According to r²SCAN+rVV10, a free-standing (01-11) film of 6 cation layers cut from hexagonal (P-3m1) La2O3 (indexed on a 3.9 × 3.9 × 6.1 Å cell, 2×1 cell, with 5 H2O taken up on each face per 55 Å² cell) (remark: not checked against measurements) has a diagonal component of the surface stress tensor along the 7.86 Å cell edge (tension positive) of 0.87 N/m, an in-plane surface stress normal to the 7.86 Å lattice vector (positive = tensile) of -0.83 N/m and an absolute value of the shear surface stress τ<sub>xy</sub> with x parallel to the 7.86 Å lattice vector of 0.16 N/m.